Calculated properties

- Na2Tm2B2TeO10 (P21/c): DFT (r2SCAN) energy spacing of the two uppermost valence bands 0.00 eV
- orthorhombic F5Fe3O (Pmn21): r²SCAN+U bulk elastic modulus 124 GPa
- monoclinic K3Pa2Te6Tl (C2/m): r²SCAN+rVV10 cell volume per atom 37.6 Å^3/atom
- monoclinic AuCaLaTe3 (C2/m): r²SCAN+rVV10 formation energy per atom -1.33 eV atom⁻¹
- orthorhombic GaIr2Zr2 (Immm): DFT (r2SCAN) cell volume per atom 18.0 Å^3/atom
- monoclinic AgBaNbS4 (P21/m): r²SCAN+rVV10 electron band mass 2.80 mₑ
- MgCo2(PO4)2F2 (P-1): r²SCAN+U shifted to the HSE06 gap static refractive index n(0) 1.92, high-frequency dielectric constant 3.67, 589 nm refractive index 2.14, optical anisotropy Δn in the long-wavelength limit 0.280, double refraction for 589 nm light 0.518, direct-transition absorption onset at α = 1 × 10⁴ cm⁻¹ 2.44 eV
- tetragonal BiInZr (P4/nmm): r²SCAN+rVV10 bulk elastic modulus 61 GPa